Computed values

With DFT (r2SCAN), we obtain for the (100) surface of CaIn2S4 [Fd-3m] a surface energy γ of 0.41 J/m^2.
With DFT (r2SCAN), we obtain for ZrB12 (100) [Fm-3m] a surface energy γ of 2.64 J/m^2.
With r2SCAN+rVV10, we obtain for GeS2 [P42/nmc] a calculated bandgap of 1.51 eV. In the lab, GeS2 (phase not stated) shows a band gap of 3.4 eV.
With DFT (r2SCAN), we obtain for FeNiAs6 [Pn-3] a volume per atom of 17.5 Å3/atom.